Calculated properties

[BEEF-vdW] MgNi2Cu3 in R-3m, (0001) surface, 18.8 Å film: work function = 4.31 eV
[r2SCAN+rVV10+SOC] In1 Nb1 Ta1(100) surface in No. 107, 6.9 Å thick: work function = 3.64 eV
[DFT-HSE06] Mg4GaSn3 in P4/mmm, neutral Ga-on-Sn antisite (site 1 of 2), 32-atom cell, from the pure elements (remark: doubtful: it includes the strain energy of another functional's geometry): formation energy = -0.10 eV
[DFT (LDA)] Cd1 P1 Sb1(100) surface in No. 5, 8.8 Å thick: calculated band gap = 0.67 eV